Calculated properties

compound  space group  case  method  remark  result
NbWMn4  P-3m1  +1% biaxial strain in the (0001) plane  DFT-PBEsol  -  strain energy 3.671 meV/atom; mean in-plane stress σ_∥ (positive = tensile) 4.728 GPa
rhombohedral Hg4ZnSeTe4  R3m  +0.5% uniaxial strain along [0001]  DFT-r2SCAN  -  strain energy 0.099 meV/atom; axial stress under uniaxial loading (tensile positive) 0.275 GPa
rhombohedral Bi2TeI  R-3m  -2.4% biaxial strain in the (0001) plane, other dimensions held  DFT (LDA)  -  strain energy 10.60 meV/atom; mean in-plane stress σ_∥ (positive = tensile) -2.124 GPa
wurtzite InP  P6_3mc  -0.8% biaxial strain in the (10-10) plane  DFT-r2SCAN  -  strain energy 1.346 meV/atom; mean in-plane stress σ_∥ (positive = tensile) -1.052 GPa
tetragonal KNbO3  P4mm  -2% biaxial strain in the (110) plane  DFT-PBEsol  -  strain energy 9.211 meV/atom; mean in-plane stress σ_∥ (positive = tensile) -5.736 GPa
orthorhombic Ag2HgSnSe4  Pmn2_1  -2% uniaxial strain along [001]  DFT-PBEsol  -  strain energy 2.026 meV/atom; axial stress under uniaxial loading (tensile positive) -1.156 GPa
TiPt8  I4/mmm  +1% uniaxial strain along [001]  GFN1-xTB (tight binding)  -  strain energy 0.350 meV/atom; axial stress under uniaxial loading (tensile positive) 0.675 GPa
trigonal NbMo3Se6Te2  P3m1  -1.6% biaxial strain in the (0001) plane  rev-vdW-DF2  -  strain energy 6.981 meV/atom; mean in-plane stress σ_∥ (positive = tensile) -3.156 GPa
trigonal Cs2MoI3Br3  P-3m1  -1% biaxial strain in the (0001) plane  PET-OMat-S (machine-learned potential)  -  strain energy 0.612 meV/atom; mean in-plane stress σ_∥ (positive = tensile) -0.239 GPa
Sr2Ta2O7  Cmc21  +1.5% uniaxial strain along [010], other dimensions held  SevenNet-l3i5 (machine-learned potential)  -  strain energy 1.750 meV/atom; axial stress under uniaxial loading (tensile positive) 2.675 GPa
tetragonal PdIn2Br4Cl2  I4/mmm  -1.5% uniaxial strain along [001]  DFT (LDA)  -  strain energy 0.203 meV/atom; axial stress under uniaxial loading (tensile positive) -0.108 GPa
orthorhombic Mn2SeTe  Pmmn  +2% biaxial strain in the (001) plane  PET-OMat-S (machine-learned potential)  not the ground state  strain energy 4.279 meV/atom; mean in-plane stress σ_∥ (positive = tensile) 1.554 GPa
zinc blende SiGe  F-43m  -3.6% uniaxial strain along [001]  Tersoff (force field)  -  strain energy 9.297 meV/atom; axial stress under uniaxial loading (tensile positive) -3.775 GPa
orthorhombic Zn3SeTe2  C222  +0.75% biaxial strain in the (001) plane  Stillinger-Weber (force field)  doubtful: it relaxed to a cell whose proportions differ from the given one's by over 8%  strain energy 0.631 meV/atom; mean in-plane stress σ_∥ (positive = tensile) 0.540 GPa
Fe5Si7  I4mm  -3% biaxial strain in the (001) plane, other dimensions held  DFT-PBEsol  doubtful  strain energy 36.03 meV/atom
Fe3Al  I4/mmm  -3% biaxial strain in the (001) plane, other dimensions held  EAM (force field)  -  strain energy 24.53 meV/atom; mean in-plane stress σ_∥ (positive = tensile) -10.92 GPa
rhombohedral LiLa2FeO6  R-3  +1.5% uniaxial strain along [0001]  SevenNet-0 (machine-learned potential)  not the ground state  strain energy 0.862 meV/atom; axial stress under uniaxial loading (tensile positive) 1.534 GPa
trigonal Hf2Sn3S2Se8  P3m1  +4.5% biaxial strain in the (0001) plane, other dimensions held  PET-MAD-S 1.6+D3(BJ) (machine-learned potential)  -  strain energy 42.44 meV/atom; mean in-plane stress σ_∥ (positive = tensile) 5.439 GPa
R-Nb2O5  C2/m  +2.4% uniaxial strain along [001], other dimensions held  PET-OMat-S+D3(BJ) (machine-learned potential)  -  strain energy 4.863 meV/atom; axial stress under uniaxial loading (tensile positive) 4.101 GPa
orthorhombic AgCu4CoSn2  Pmm2  +2% biaxial strain in the (010) plane  SevenNet-l3i5 (machine-learned potential)  -  strain energy 4.646 meV/atom; mean in-plane stress σ_∥ (positive = tensile) 2.498 GPa
ilmenite-type ZnTiO3  R-3  +3% biaxial strain in the (0001) plane, other dimensions held  DFT-r2SCAN  -  strain energy 27.87 meV/atom; mean in-plane stress σ_∥ (positive = tensile) 13.77 GPa
tetragonal Ta3Pd2  I4/mmm  +1.5% biaxial strain in the (100) plane  DFT-PBEsol  doubtful  strain energy 3.508 meV/atom
ferruccite (NaBF4)  -  +2.4% uniaxial strain along [001]  MACE-MPA-0+D3(BJ) (machine-learned potential)  -  strain energy 1.077 meV/atom; axial stress under uniaxial loading (tensile positive) 1.109 GPa
Co2Ag2Ir3  Cm  +1.6% biaxial strain in the (001) plane, other dimensions held  SevenNet-0 (machine-learned potential)  doubtful: it relaxed to a cell whose proportions differ from the given one's by over 8%  strain energy 8.002 meV/atom; mean in-plane stress σ_∥ (positive = tensile) 5.315 GPa
PdGeS  Pca21  +1.5% biaxial strain in the (010) plane, other dimensions held  PET-MAD-S 1.6 (machine-learned potential)  -  strain energy 6.577 meV/atom; mean in-plane stress σ_∥ (positive = tensile) 3.861 GPa
monoclinic C6FI2N3O6  C2  +1% uniaxial strain along [001]  rVV10  -  strain energy 0.082 meV/atom; axial stress under uniaxial loading (tensile positive) 0.053 GPa
monoclinic C6N6O3  P2_1  +2.25% biaxial strain in the (001) plane, other dimensions held  rVV10  -  strain energy 0.988 meV/atom; mean in-plane stress σ_∥ (positive = tensile) 0.509 GPa
TaRh2Al  P4/mmm  -1% uniaxial strain along [110]  PET-MAD-S 1.6 (machine-learned potential)  -  strain energy 0.890 meV/atom; axial stress under uniaxial loading (tensile positive) -1.972 GPa
triclinic Sn4SiCGe4  P1  -0.5% biaxial strain in the (001) plane  DFT-r2SCAN  -  strain energy 0.606 meV/atom; mean in-plane stress σ_∥ (positive = tensile) -0.718 GPa
monoclinic AgCuZn4  C2/m  -3% biaxial strain in the (100) plane  DFT-r2SCAN  doubtful  strain energy 8.784 meV/atom
hexagonal Ge2Sb2Te5  P-3m1  +3% shear strain between [1-100] and [0001]  BEEF-vdW  -  strain energy 1.051 meV/atom; shearing stress (τ) 0.324 GPa
orthorhombic LaPS  Pnma  +3% uniaxial strain along [100], other dimensions held  DFT-PBEsol  -  strain energy 8.652 meV/atom; axial stress under uniaxial loading (tensile positive) 4.037 GPa